| formula | space group | observed | functional | result |
|---|---|---|---|---|
| La2ScAlO6 | R-3 | - | HSE06 hybrid DFT | volumetric mass density 6.162 g/cm³; average nearest-neighbor distance 2.029 Å; unit-cell edge length a 5.569 Å; c-axis lattice parameter 13.42 Å; mean bond length at the Al site for 6-fold coordination 1.914 Å; mean bond length at the Sc site for 6-fold coordination 2.076 Å |
| BaW3Se3 | P63/m | - | r2SCAN meta-GGA | volumetric mass density 9.599 g/cm³; average nearest-neighbor distance 2.782 Å; unit-cell edge length a 9.084 Å; c-axis lattice parameter 4.482 Å; mean bond length at the W site for 10-fold coordination 2.712 Å |
| triclinic Rh₄WMo | P-1, triclinic | - | r2SCAN meta-GGA | volumetric mass density 13.46 g/cm³; average nearest-neighbor distance 2.691 Å; unit-cell edge length a 5.163 Å; length of lattice vector b 5.163 Å; c-axis lattice parameter 7.230 Å; mean bond length at the Mo site for 12-fold coordination 2.718 Å |
| orthorhombic Au₂Hf₈SiGeC₄ | Imm2, orthorhombic | - | r2SCAN meta-GGA | volumetric mass density 12.77 g/cm³; average nearest-neighbor distance 2.425 Å; unit-cell edge length a 3.289 Å; length of lattice vector b 27.38 Å; c-axis lattice parameter 5.693 Å; mean bond length at the Ge site for 6-fold coordination 2.828 Å |
| monoclinic Zr₂HfSeSTe₄ | Cm, monoclinic | - | r²SCAN+D3(BJ) | volumetric mass density 6.275 g/cm³; average nearest-neighbor distance 2.723 Å; unit-cell edge length a 20.22 Å; length of lattice vector b 3.897 Å; c-axis lattice parameter 6.600 Å; conventional unit cell angle β 90.68 ° |
| Fe16InGa | C2/m | - | DFT (PBEsol) | volumetric mass density 8.645 g/cm³; average nearest-neighbor distance 2.391 Å; unit-cell edge length a 8.986 Å; length of lattice vector b 8.532 Å; c-axis lattice parameter 5.692 Å; conventional unit cell angle β 108.4 ° |
| orthorhombic Ir₃Mn₃Zr₃Si₂Ge | Imm2, orthorhombic | - | HSE06 hybrid DFT | volumetric mass density 10.97 g/cm³; average nearest-neighbor distance 2.639 Å; unit-cell edge length a 4.338 Å; length of lattice vector b 13.01 Å; c-axis lattice parameter 6.137 Å; mean bond length at the Ge site for 8-fold coordination 2.680 Å |
| monoclinic Ga₂Cr₂Se₃S₃ | Cm, monoclinic | - | r²SCAN+rVV10 | volumetric mass density 4.606 g/cm³; average nearest-neighbor distance 2.352 Å; unit-cell edge length a 18.70 Å; length of lattice vector b 3.675 Å; c-axis lattice parameter 6.050 Å; conventional unit cell angle β 90.93 ° |
| HfTa2Zr3GaBi2 | Amm2 | - | r2SCAN meta-GGA | volumetric mass density 11.20 g/cm³; average nearest-neighbor distance 2.799 Å; unit-cell edge length a 3.930 Å; length of lattice vector b 13.18 Å; c-axis lattice parameter 7.449 Å; mean bond length at the Hf site for 12-fold coordination 3.110 Å |
| MgCd3Zn2Te5Se | Cm | - | HSE06 hybrid DFT | volumetric mass density 5.263 g/cm³; average nearest-neighbor distance 2.685 Å; unit-cell edge length a 16.63 Å; length of lattice vector b 4.465 Å; c-axis lattice parameter 10.69 Å; conventional unit cell angle β 105.8 ° |
| triclinic Al₂Ga₂Te₃Se₃ | P1, triclinic | - | HSE06 hybrid DFT | volumetric mass density 4.753 g/cm³; average nearest-neighbor distance 2.489 Å; unit-cell edge length a 6.875 Å; length of lattice vector b 7.015 Å; c-axis lattice parameter 7.125 Å; mean bond length at the Te site for 2-fold coordination 2.577 Å |
| SbNSe | P21/c | - | rev-vdW-DF2 | volumetric mass density 3.825 g/cm³; average nearest-neighbor distance 2.095 Å; unit-cell edge length a 8.774 Å; length of lattice vector b 4.672 Å; c-axis lattice parameter 9.201 Å; conventional unit cell angle β 98.55 ° |
| hexagonal MoVSi | P-62m, hexagonal | - | r2SCAN meta-GGA | volumetric mass density 6.908 g/cm³; average nearest-neighbor distance 2.498 Å; unit-cell edge length a 6.796 Å; c-axis lattice parameter 3.155 Å; mean bond length at the V site for 11-fold coordination 2.741 Å |
| orthorhombic Rb₂Cs₂TeSe | Imma, orthorhombic | - | r2SCAN meta-GGA | volumetric mass density 3.475 g/cm³; average nearest-neighbor distance 3.614 Å; unit-cell edge length a 8.511 Å; length of lattice vector b 8.528 Å; c-axis lattice parameter 16.94 Å; mean bond length at the Te site for 8-fold coordination 3.755 Å |
| orthorhombic Pb₆Te₃Se₂S | Pmm2, orthorhombic | - | HSE06 hybrid DFT | volumetric mass density 7.919 g/cm³; average nearest-neighbor distance 3.062 Å; unit-cell edge length a 4.440 Å; length of lattice vector b 6.359 Å; c-axis lattice parameter 13.49 Å; mean bond length at the Se site for 6-fold coordination 3.127 Å |
| monoclinic VNb₂Ta₃N₃ | Cm, monoclinic | - | r2SCAN meta-GGA | volumetric mass density 11.73 g/cm³; average nearest-neighbor distance 2.101 Å; unit-cell edge length a 5.223 Å; length of lattice vector b 9.096 Å; c-axis lattice parameter 4.899 Å; conventional unit cell angle β 91.36 ° |
| tetragonal Ru₃CoSc₄C₈ | I-42m, tetragonal | - | r2SCAN meta-GGA | volumetric mass density 5.900 g/cm³; average nearest-neighbor distance 1.772 Å; unit-cell edge length a 4.943 Å; c-axis lattice parameter 14.70 Å; mean bond length at the Ru site for 4-fold coordination 2.147 Å; mean bond length at the Co site for 4-fold coordination 2.018 Å |
| monoclinic Bi₄Pt₂Ni₂Ti₃ | C2, monoclinic | - | HSE06 hybrid DFT | volumetric mass density 10.74 g/cm³; average nearest-neighbor distance 2.573 Å; unit-cell edge length a 13.47 Å; length of lattice vector b 6.172 Å; c-axis lattice parameter 6.179 Å; conventional unit cell angle β 116.5 ° |
| monoclinic Bi₂TeSe₂ | Cm, monoclinic | Bi2TeSe2 (tetradymite structure, R-3m): density = 7.94 g/cm³ (from X-ray cell) | r²SCAN+D3(BJ) | volumetric mass density 7.447 g/cm³; average nearest-neighbor distance 2.926 Å; unit-cell edge length a 20.67 Å; length of lattice vector b 4.208 Å; c-axis lattice parameter 7.246 Å; conventional unit cell angle β 95.32 ° |
| tetragonal AgCu₂Au | P4/mmm, tetragonal | - | r2SCAN meta-GGA | volumetric mass density 12.41 g/cm³; average nearest-neighbor distance 2.695 Å; mean bond length at the Cu site for 12-fold coordination 2.740 Å; mean bond length at the Ag site for 12-fold coordination 2.740 Å |
| trigonal Ru₇Ti₂Ta₃ | P-3m1, trigonal | - | r2SCAN meta-GGA | volumetric mass density 11.91 g/cm³; average nearest-neighbor distance 2.626 Å; unit-cell edge length a 5.176 Å; c-axis lattice parameter 8.087 Å; mean bond length at the Ti site for 6-fold coordination 2.966 Å; mean bond length at the Ta site for 6-fold coordination 2.810 Å |
| monoclinic Al₈Rh₃Ir₃ | Pm, monoclinic | - | r2SCAN meta-GGA | volumetric mass density 8.883 g/cm³; average nearest-neighbor distance 2.510 Å; unit-cell edge length a 7.157 Å; length of lattice vector b 4.201 Å; c-axis lattice parameter 7.281 Å; conventional unit cell angle β 109.8 ° |
| rhombohedral Bi₂LiK₂Cs₃ | R-3m, rhombohedral | - | HSE06 hybrid DFT | volumetric mass density 4.201 g/cm³; average nearest-neighbor distance 3.409 Å; unit-cell edge length a 6.395 Å; c-axis lattice parameter 30.19 Å; mean bond length at the Cs site for 14-fold coordination 4.164 Å |
| KRb4AuO2Te | P4/mmm | - | HSE06 hybrid DFT | volumetric mass density 4.063 g/cm³; average nearest-neighbor distance 2.646 Å; unit-cell edge length a 5.705 Å; c-axis lattice parameter 9.262 Å; mean bond length at the K site for 2-fold coordination 2.631 Å; mean bond length at the Rb site for 2-fold coordination 2.860 Å |
| monoclinic Hg₂MgSTeSe | Cm, monoclinic | - | DFT (PBEsol) | volumetric mass density 6.441 g/cm³; average nearest-neighbor distance 2.604 Å; unit-cell edge length a 22.39 Å; length of lattice vector b 4.342 Å; c-axis lattice parameter 7.458 Å; conventional unit cell angle β 109.1 ° |
| monoclinic W₃MoO₁₂ | Cm, monoclinic | - | r²SCAN+rVV10 | volumetric mass density 7.115 g/cm³; average nearest-neighbor distance 1.785 Å; unit-cell edge length a 7.609 Å; length of lattice vector b 7.472 Å; c-axis lattice parameter 7.201 Å; conventional unit cell angle β 106.9 ° |
| orthorhombic Al₂Au₃Ag | Amm2, orthorhombic | - | DFT (PBEsol) | volumetric mass density 12.96 g/cm³; average nearest-neighbor distance 2.696 Å; unit-cell edge length a 4.674 Å; length of lattice vector b 4.670 Å; c-axis lattice parameter 8.837 Å; mean bond length at the Au site for 14-fold coordination 2.952 Å |
| monoclinic Zn₃Pt₃PdSc₂ | Cm, monoclinic | - | r2SCAN meta-GGA | volumetric mass density 11.57 g/cm³; average nearest-neighbor distance 2.669 Å; unit-cell edge length a 8.507 Å; length of lattice vector b 4.107 Å; c-axis lattice parameter 8.306 Å; conventional unit cell angle β 104.7 ° |
| orthorhombic Cu₂MgSiTe₂S₂ | Pmn2₁, orthorhombic | - | HSE06 hybrid DFT | volumetric mass density 4.504 g/cm³; average nearest-neighbor distance 2.331 Å; unit-cell edge length a 8.036 Å; length of lattice vector b 6.900 Å; c-axis lattice parameter 6.634 Å; mean bond length at the S site for 4-fold coordination 2.338 Å |
| rhombohedral GaCrV₃Ta₃ | R3, rhombohedral | - | r2SCAN meta-GGA | volumetric mass density 11.31 g/cm³; average nearest-neighbor distance 2.485 Å; unit-cell edge length a 6.970 Å; c-axis lattice parameter 8.556 Å; mean bond length at the V site for 14-fold coordination 2.863 Å; mean bond length at the Ta site for 14-fold coordination 2.870 Å |
| HgZn2Cd2STe4 | C2 | - | r2SCAN meta-GGA | volumetric mass density 6.038 g/cm³; average nearest-neighbor distance 2.572 Å; mean bond length at the Zn site for 4-fold coordination 2.585 Å; mean bond length at the Cd site for 4-fold coordination 2.768 Å |
| tetragonal BiAgCs₂I₂Br₄ | I4/mmm, tetragonal | - | r2SCAN meta-GGA | volumetric mass density 4.893 g/cm³; average nearest-neighbor distance 3.109 Å; unit-cell edge length a 8.092 Å; c-axis lattice parameter 11.98 Å; mean bond length at the Br site for 2-fold coordination 2.861 Å; mean bond length at the I site for 2-fold coordination 2.996 Å |